r²SCAN+D3(BJ) predicts that rhombohedral GaIn₂Sc₃N₆ in No. 146 has a volume of 14 Å³ per atom.